Simulation summary

zinc blende GaAs, Pd on the Ga site (Pd_Ga), charge -1, spin 1, about C3v symmetry, nucleus: Pd with 4 As at 2.44 to 2.46 Å, part of the defect and with the most spin / HSE (remark: transition-metal guests' couplings missed their lab check; the ground state is unsure; sensitive to the k-mesh; the orbital term is left out, and may be large) / isotropic ¹⁰⁵Pd hyperfine coupling a: 34.3 MHz / axial ¹⁰⁵Pd hyperfine coupling b (A∥ = a + 2b): 10.5 MHz